H_i point defect near the interface of a-HfO2 on a-SiO2, 2.3 Å deep in the amorphous SiO2 measured from interface #2, number of bonds: 1 to O for charge +1 e, 1 to Si for charge -1 e by TASK (remark: one site in one model; a metastable level in HSE06; includes a wider rearrangement of the stack; the H stays a proton, with its electrons on the stack's own atoms; not converged with the cell's size; the same calculation in HSE06 missed its lab check) => (0/-1) charge transition level above the a-HfO2 VBM 1.04 eV
an O vacancy near the interface of amorphous HfO2 on amorphous Al2O3, 0.3 Å into the amorphous Al2O3 from interface 2, at a site bonded to 1 Al + 2 Hf by HSE06 hybrid DFT (remark: one site in one model; a metastable level; this method missed its lab check) => (+1/0) charge transition level above the a-HfO2 VBM 3.32 eV, depth of the (+1/0) defect level below the conduction band edge of amorphous HfO2 2.23 eV, (+1/0) charge transition level above the a-Al2O3 VBM 3.09 eV, depth of the (+1/0) defect level below the conduction band edge of amorphous Al2O3 2.35 eV